DFT results

Within DFT-HSE06, wz-AlN:Sr,Ti with 25% Sr and 25% Ti as percentages of all cation sites (single-domain, fully relaxed Al24Sr12Ti12N48 supercell, one special quasi-random structure) (remark: not checked against measurements) is found to have an elastic stiffness C11 of 226 GPa, an elastic stiffness C12 of 119 GPa, an elastic stiffness C13 of 98 GPa, an elastic stiffness C33 of 198 GPa and an elastic stiffness C44 of 71 GPa.